DFT results

Compound  Symmetry  System  Method  Remark  Result
Au11PdLa  C2/m, monoclinic  -  r2SCAN meta-GGA  has imaginary modes; without LO-TO splitting  maximum zone-center phonon frequency (no LO-TO splitting) 207 cm-1
BaCo(SO4)2  P-1  -  r2SCAN+U  -  percent expansion of the a axis for 1% volume expansion 0.49; axial strain ε_b (%) at a volume strain of 1% 0.48; Δc/c_0 in percent at a ΔV/V_0 of 1% 0.27
Ti5Ge3O  P63/mcm, hexagonal  -  r2SCAN meta-GGA  -  α_V/3 at 300 K 10.1 ppm/°C; average linear CTE (300–1000 K) 11.1 ppm/°C; direction-averaged linear thermal expansivity at 300 K from a full quasi-harmonic calculation 10.6 ppm/°C; thermal expansivity due to electrons 0.2 ppm/°C; thermodynamic Gruneisen parameter (300 K) 1.80; rate of pressure rise with temperature at constant volume at 300 K 4.8 MPa/K
LuO2H2Cl  Pnma, orthorhombic  temperature: 300 K  r2SCAN+rVV10  -  κ_ph ∥ a 2.4 W m-1 K-1; lattice contribution to the b-axis thermal conductivity 8.9 W m-1 K-1; κ_lat (c axis) 5.0 W m-1 K-1